[LDA] TiMoS4 in Cm, sheet, 2 layers (remark: doubtful: the gap is so narrow that the bands may be crossed or inverted): calculated band gap = 0.11 eV
[PBEsol] tetragonal KRh2P2(100) in I4/mmm, No. 139, 7.8 Å thick: work function = 4.33 eV
[r2SCAN] triclinic TlMo2O2Cl7 in P-1, No. 2, v_O^{0} (site 1 of 2), 24-atom simulation cell, with respect to the elemental phases (remark: doubtful: it includes the strain energy of another functional's geometry): formation energy = 3.44 eV
[LDA] rhombohedral Fe2S3 in R-3c, No. 167 (remark: doubtful: it includes the strain energy of another functional's geometry): formation energy = -0.74 eV/atom
[PBEsol] monoclinic BaPd2SnSb(010) in P2_1/m, No. 11, 9.3 Å thick: calculated band gap = 0.00 eV
[PET-OMat-S (machine-learned potential)] Ca2Ni3GaSi4 in C222, Pd substituting for Ni (4-fold site), 1 in 9: substitution energy = -0.54 eV
[HSE06+D3] SbS2 in C2/m: volume = 23.2 Å³/atom
[HSE06] tetragonal Co2PdNi2(110) in I4/mmm, No. 139, 5.4 Å thick (remark: doubtful: the cells may be in different spin or electronic states, so their differences needn't come from the stated change): density of states within about 0.2 eV of the Fermi level = 0.233 states/eV per atom, spin polarisation near the Fermi level = -11.30 %, largest spin moment on one atom = 2.485 μB